DFT results

We ran HISS on triclinic ZnMgSeS (space group P1, #1) and found that its calculated energy band gap is 3.43 eV.
When monoclinic Y₂BaO₃ (space group C2/m, #12) is calculated with HISS, the calculated energy band gap is 0.00 eV.
When monoclinic AuYS₂ (space group P2/m, #10) is calculated with GW (G0W0 from HSE06), the calculated energy band gap is 2.09 eV.
When L12-ordered NiPt₃ (+2.25% shear deformation between [110] and [001]) is calculated with DFT (PBEsol), the calculated energy band gap is 0.00 eV.
We ran DFT (r2SCAN) on tetragonal Co₂RuV (space group P4/mmm, #123) and found that its calculated energy band gap is 0.00 eV.
We ran hybrid DFT (HSE06) on cubic Mg₄SSe₃ (space group Pm3̄m, #221) ([110] axis strained by +1.6%, remaining dimensions unchanged) and found that its calculated energy band gap is 2.67 eV.
We ran hybrid DFT (HSE06) on orthorhombic Au₈NbTa (space group Cmmm, #65) and found that its calculated energy band gap is 0.00 eV.
When cubic MnFr₂Cl₆ (space group Fm3̄m, #225) is calculated with hybrid DFT (HSE06), the calculated energy band gap is 2.34 eV.